Simulation summary

HSE06 run on Rb(O2)2 (No. 64) finished: theoretical band gap = 0.00 eV
HSE06 run on YSbO4 (No. 15) finished: theoretical band gap = 4.13 eV
HSE06 run on K2UCl8 (No. 12) finished: theoretical band gap = 1.49 eV
HSE06 run on AgSnGeO5 (No. 15) finished: theoretical band gap = 2.18 eV
r2SCAN run on NaAcNbN3 (C2/c) finished: theoretical band gap = 1.19 eV
HSE06 run on CeB4O6(OH)2Cl (Cc) finished: theoretical band gap = 4.78 eV
HSE06 run on Sr2ScInTe5 (No. 36) finished: theoretical band gap = 1.51 eV
r2SCAN+U run on KLaFeAmO6 (No. 216) finished: theoretical band gap = 0.96 eV
r2SCAN run on K3Cu8Se6 (No. 12) finished: theoretical band gap = 0.00 eV
HSE06 run on KReF8 (No. 129) finished: theoretical band gap = 3.64 eV
r2SCAN run on Mg2NH (No. 141) finished: theoretical band gap = 3.19 eV
r2SCAN+rVV10 run on Rb3Cu2PuCl9 (No. 12) finished: theoretical band gap = 0.00 eV
HSE06 run on Ba6Zn7F26 (C2/m) finished: theoretical band gap = 6.98 eV
r2SCAN run on Ni2Zn (No. 10) finished: theoretical band gap = 0.00 eV
HSE06 run on EuCm3V4O16 (No. 21) finished: theoretical band gap = 3.01 eV
HSE06 run on MnV2O4 (No. 14) finished: theoretical band gap = 2.57 eV
HSE06 run on Fe(NH3)3F3 (No. 14) finished: theoretical band gap = 3.97 eV
HSE06 run on LiNbIrAl (F-43m) finished: theoretical band gap = 0.65 eV
HSE06 run on FeCrO4F (No. 15) finished: theoretical band gap = 3.23 eV
HSE06 run on CsAtBr4 (C2/c) finished: theoretical band gap = 2.87 eV
r2SCAN run on Zr3C2Sb (No. 194) finished: theoretical band gap = 0.00 eV
r2SCAN run on TlCuUS3 (No. 63) finished: theoretical band gap = 0.38 eV
r2SCAN+rVV10 run on CuZrF6·4H2O (P21/c) finished: theoretical band gap = 1.66 eV
HSE06 run on SrSn2Se3 (No. 71) finished: theoretical band gap = 0.92 eV
HSE06 run on Ba3LuRuIrO9 (No. 186) finished: theoretical band gap = 1.32 eV
HSE06 run on theophrastite (nickel(II) hydroxide) finished: theoretical band gap = 4.87 eV; vs observed: optical gap = 3.7 eV (approximate, p-type, discharged electrode material, optical absorption)
r2SCAN run on La2IrAg (Pnma) finished: theoretical band gap = 0.00 eV
HSE06 run on CsRb2PaS4 (No. 12) finished: theoretical band gap = 2.88 eV
HSE06 run on KMg4As3 (R-3m) finished: theoretical band gap = 1.57 eV
HSE06 run on Fr2TaBr6 (No. 225) finished: theoretical band gap = 1.29 eV
HSE06 run on ScGa7N8 (Cm) finished: theoretical band gap = 3.38 eV
HSE06 run on CmHTe (No. 187) finished: theoretical band gap = 2.19 eV